First-principles data

DFT-PBEsol run on TiO₂:La,Ta (rutile, 1 La_Ti + 1 Ta_Ti in 16 f.u.), lowest arrangement found, stress-free, space group P1, the ideal rutile cell's axes a ≤ b (remark: not checked against measurements; the rutile cell is partly reconstructed; the rutile cell can't hold a distortion that may lower it) finished: lattice parameter along the a axis = 4.644 angstrom, b = 4.658 angstrom, lattice parameter c = 3.014 angstrom, formula unit volume Vfu = 32.59 Å^3, maximum deviation of the cell angles from 90° = 1.5 deg
r2SCAN+rVV10 run on a 3-atom Ir cluster on Ru(0001), with a quarter layer of O in hcp hollows (2×2), lowest form found, including any reaction with the surface (remark: it reacts with the surface, and a lower structure may well be missing; the slab's magnetism may be an artefact) finished: shortest intracluster Ir–Ir distance = 2.45 angstrom, shortest distance to a surface O atom = 1.91 angstrom, Bader charge transfer from the cluster to the support (positive when the cluster loses electrons) = 0.18 e, Hirshfeld-partitioned net spin moment on the supported cluster = 0.0 Bohr magnetons, cluster–support adhesion energy, E_adh (gas-phase cluster fixed in the adsorbed geometry as reference, positive for binding) = 11.50 eV
optB88-vdW//r2SCAN+rVV10 run on a-SiO₂ with a surface OH coverage of 4.1 per nm², bis(2,4-dimethylpentadienyl)ruthenium adsorbed on a full inhibitor layer of (dimethylamino)trimethylsilane (bound by SiMe3(NMe2) + H* → SiC3H9* + C2H7N; 2.8 per nm²), 1.45 nm² cell (remark: not checked against measurements; one patch of a glass that a learned potential made; the slab has a lower form) finished: adsorption energy for molecular (undissociated) adsorption, negative if favourable = -0.85 eV
transition-state theory with Eckart tunneling on PW6B95-D3(BJ)//ωB97X-D3(BJ) run on gas-phase abstraction CuI + H → Cu + HI (remark: not checked against measurements; in ωB97M-V at 300 °C it's limited by collisions, so only an upper bound; overstated, as the saddle lies below the reactants; the pair may be trapped as a complex) finished: log10 k_HPL at 100 °C (k in cm³/molecule/s) = -8.7, log10 k_HPL at 200 °C (k in cm³/molecule/s) = -8.6, log10 k_HPL at 300 °C (k in cm³/molecule/s) = -8.6, log10 k_HPL at 400 °C (k in cm³/molecule/s) = -8.6
CCSD(T)//ωB97X-D3(BJ) run on dissociative ionization of gas-phase ZrF(OH) by electron impact to give Zr(OH)⁺ + F + 2e⁻ (remark: not checked against measurements; a ground state's spin is unsure) finished: thermochemical reaction threshold ΔE(0 K) = 12.88 eV
PBEsol on HSE06 geometries run on beta-silicon nitride, aluminum substituting for silicon complexed with a vacant nitrogen site, charge -1, spin 1/2, on the N site with 3 Si at a mean 1.73 Å, about Cs symmetry, nucleus: N with 2 Si at 1.70 Å and 1 Al at 1.89 Å, 2.98 Å from the atom with the most spin finished: isotropic ¹⁴N hfcc = 9.89 MHz, ¹⁴N anisotropic hyperfine constant b (A∥ = a + 2b) = 1.16 MHz, ¹⁴N NQCC = -1.88 MHz, spin density integrated over the atom's Voronoi cell = 0.028 electrons
DFT (r2SCAN) run on amorphous multicomponent oxide with In, Ga and Zn cations in a mole ratio of 3:1:1, Zn atom (bonded to 4 O; 2.50 Å from the defect) at interstitial H (charge -1; as H on metal; nearest metals Zn at 1.7 Å, In at 1.9 Å, Zn at 2.5 Å, Ga at 3.0 Å and In at 3.1 Å) (remark: not checked against measurements; a learned potential made the glass; usually not the lowest form at this charge; without the cell's charged background, about 0.2 eV higher per unit of positive charge; with the core hole its sign may differ) finished: initial-state Zn 1s core-level binding energy shift relative to the Zn average in the defect-free film = 0.07 eV, initial-state zinc 1s core-electron binding energy minus that of the same atom without the defect = 0.04 eV
r2SCAN+rVV10 run on Ge(111) terminated with one Cl per outermost Ge atom, etch step (*Ge)3GeCl + H(g) → (*Ge)2GeHCl + *Ge• (H• breaking the Ge-Ge back bond), 1.25 nm² cell (remark: not checked against measurements) finished: adsorption energy before reaction (negative if bound) = -0.06 eV
LAK on r2SCAN geometries run on amorphous In-Ga oxide (In:Ga = 3:1), Ga atom (bonded to 4 O at 1.81 to 1.90 Å) (the higher in coupling of 2 such), defect-free, quenched sample 2 (remark: such values missed their lab check; a learned potential made the glass) finished: ⁷¹Ga QCC (C_Q) = 15.9 MHz
HSE06 ΔSCF on r2SCAN+rVV10 geometries run on hydroxylated monoclinic ZrO2(-111), with 4.5 bridging OH per nm², C atom (in C5HF6O2; bonded to H and 2 C) of reacted hexafluoroacetylacetone (enol) (split into C5HF6O2 (on Zr) and H (on O)), coverage 0.75 per nm² (remark: not checked against measurements; other products may be lower) finished: C 1s binding energy shift vs. C bound to H and 2 C in gaseous hexafluoroacetylacetone = -1.70 eV
RPBE-D3//r2SCAN+rVV10 run on atomic N adsorbed on fluorinated rutile TiO2(110), with 5.2 terminal F and 5.2 bridging F per nm², coverage 0.87 per nm² (remark: not checked against measurements; depends on the slab's thickness; the surface is metastable, as it has a lower form) finished: adsorption energy (negative if bound) = -0.30 eV, ΔE_ads relative to ½ N₂(g) = 4.76 eV
r2SCAN+rVV10//rev-vdW-DF2 run on PhEt adsorbed on Mo(111), PhEt: ethylbenzene (remark: the same calculation in rev-vdW-DF2 missed its lab check on binding energies) finished: Gibbs adsorption energy within the harmonic approximation at 200 °C and 10 Pa = -1.11 eV, Gibbs adsorption energy within the harmonic approximation at 300 °C and 10 Pa = -0.81 eV, Gibbs adsorption energy within the harmonic approximation at 400 °C and 10 Pa = -0.52 eV